At the vdW-DF2 level, FrKBr2 in R-3m shows a calculated band gap of 3.51 eV. At the DFT (PBEsol) level, Sb₂O₂Te in I4/mmm, No. 139 (remark: without LO-TO splitting) shows a top zone-centre optical mode of 372 cm^-1. According to r2SCAN meta-GGA, Ga₂InNSb₂ in Imm2, No. 44 (remark: without LO-TO splitting) has a top zone-centre optical mode of 587 cm^-1. According to DFT (PBEsol), LiC₂O₂ in C2/m, No. 12 (+2% (010) biaxial strain) has a volume of 11.4 Å³/atom. At the DFT (PBEsol) level, Al₅P₂As₂Sb in Imm2, No. 44 (remark: without LO-TO splitting) shows a top zone-centre optical mode of 424 cm^-1. According to r2SCAN+SOC, Hg₂SnPbAs₄ in I-42m, No. 121 has a formation energy of 0.00 eV atom⁻¹. At the r2SCAN meta-GGA level, InCuHgSiS₄ in I-4, No. 82 (constrained to the AgCuHgSiS₄ lattice) shows a density of states N(E) averaged over approximately E_F ± 0.2 eV of 0.431 states/eV per atom. At the PET-MAD-S 1.6 (machine-learned potential) level, InAl3P2Sb2 in Cm shows a formation energy of -0.36 eV atom⁻¹.